Crystal	Symmetry	Theory	Remark	Result
orthorhombic sodium tetrafluoroborate	-	r²SCAN	-	electrons per atom (filled shells, B 2p) 0.8; band centre from the valence band top (filled shells, B 2p) -4.13 eV; electrons per atom (filled shells, F 2p) 5.6; band centre from the valence band top (filled shells, F 2p) -1.86 eV
monoclinic AgCuBr4	C2/c, No. 15	r2SCAN+U+rVV10	-	formation energy -0.37 eV per atom
tetragonal LaSb (lanthanum antimonide)	P4/mmm, No. 123	r2SCAN+rVV10	-	quadrupole coupling size (Sb) 354 MHz; highest NQR line (Sb) 106 MHz
RbZnInI4	P21/m	r2SCAN+rVV10	-	quadrupole coupling size (Zn) 3.27 MHz; highest NQR line (Zn) 0.879 MHz; field gradient Vzz (In) -1.40 ×10²¹ V/m²; field gradient's asymmetry (In) 0.17; quadrupole coupling size (In) 26.2 MHz; highest NQR line (In) 4.36 MHz
KLaGeSe4	P21	r2SCAN+rVV10 shifted to the HSE06 gap	-	refractive index at long wavelengths 2.38; electronic permittivity 5.69; refractive index at 589 nm 2.56; birefringence at long wavelengths 0.108; birefringence at 589 nm 0.159; onset of direct absorption at 1 per μm 2.74 eV
monoclinic Ba4Pd2Cu	Cm, No. 8	r²SCAN	-	resistivity times mean free path along worst axis 61.4 ×10⁻¹⁶ Ω m²
monoclinic SrMg5Br12	C2/m, No. 12	r2SCAN+rVV10	-	electron effective mass 0.32 electron masses
Ca5Te4S	Immm	r2SCAN+rVV10	-	gap slope with pressure -65.5 meV/GPa; calculated gap slope with log volume 2.92 eV; calculated least direct gap slope with log volume 2.16 eV; hydrostatic bulk modulus 44.5 GPa
orthorhombic LaRuC2	Amm2, No. 38	r²SCAN	-	colour CIELAB (L*) 72; colour CIELAB (a*) 1; colour CIELAB (b*) 2; colour CIELAB (C*) 2
hexagonal Ti4RhC2Se	P-6m2, No. 187	r²SCAN	-	electrons per atom (filled shells, Se 4p) 4.5; band centre from the Fermi level (filled shells, Se 4p) -4.85 eV
Li5TaO5	C2/c	r²SCAN	-	field gradient Vzz (Ta) 26.4 ×10²¹ V/m²; field gradient's asymmetry (Ta) 0.15; quadrupole coupling size (Ta) 2023 MHz; highest NQR line (Ta) 432 MHz
hexagonal Y3RhAu2In3	P-62m, No. 189	r²SCAN	-	calculated band gap 0.00 eV
La2RhSi3	P6/mmm	r²SCAN	-	states at the Fermi level per eV per atom of its element (La 5d) 0.46; states at the Fermi level per eV per atom of its element (La 4f) 0.054; states at the Fermi level per eV per atom of its element (Rh 4d) 0.31; states at the Fermi level per eV per atom of its element (Si 3p) 0.18
Pb2Fe(CN)6	P-3	r2SCAN+rVV10	-	calculated least direct gap slope with log volume -0.20 eV; hydrostatic bulk modulus 20.5 GPa
hexagonal Ba7H12Br2	P-6, No. 174	r²SCAN	-	formation energy -0.94 eV per atom
Y2AlGe3	Pnma	r²SCAN	metallic, and in good metals electrons carry most of the heat	bulk over shear modulus 1.74; longitudinal sound speed 4.98 km/s; transverse sound speed 2.84 km/s; mean sound speed 3.16 km/s; Debye temperature 340 K; minimum lattice thermal conductivity 0.78 W/(m K)